compound & space group & case & method & remark & result \\
\hline
orthorhombic MgPt$_3$O$_6$ & No. 65 & Ca$_\text{Mg}$, 1 in 6 & HSE06 & - & calculated largest energy gap near the Fermi level 1.255 eV; calculated energy gap between occupied and unoccupied states 1.255 eV \\
tetragonal AgAuGa$_2$Se$_4$ & No. 82 & Mg$_\text{Ag}$, 1 in 5 & r2SCAN & - & calculated largest energy gap near the Fermi level 0.288 eV; calculated energy gap between occupied and unoccupied states 0.000 eV \\
TlAsSe3 & P2_1 & - & HSE06 & - & calculated largest energy gap near the Fermi level 1.744 eV; calculated energy gap between occupied and unoccupied states 1.744 eV \\
trigonal CsAgPbF$_6$ & No. 149 & - & DD-r2SCANH & doubtful & calculated largest energy gap near the Fermi level 6.228 eV \\
GaB4P4Sb & I-4 & neutral Ga-on-Sb antisite, 40-atom cell & r2SCAN & - & calculated largest energy gap near the Fermi level 0.975 eV; calculated energy gap between occupied and unoccupied states 0.000 eV \\
orthorhombic ordered Sn$_{0.125}$Si$_{0.875}$C & No. 25 & - & GFN1-xTB (tight binding) & - & calculated largest energy gap near the Fermi level 1.740 eV; calculated energy gap between occupied and unoccupied states 1.740 eV \\
monoclinic Rb$_2$Ag$_2$ZrSe$_2$Te$_2$ & No. 5 & Cs$_\text{Rb}$, 1 in 8 & DD-r2SCANH & - & calculated largest energy gap near the Fermi level 3.098 eV; calculated energy gap between occupied and unoccupied states 3.098 eV \\
monoclinic NaBaScSi$_2$O$_7$ & No. 11 & H$_\text{O}$ (site 1 of 5), 1 in 14 & r2SCAN & - & calculated largest energy gap near the Fermi level 2.843 eV; calculated energy gap between occupied and unoccupied states 1.713 eV \\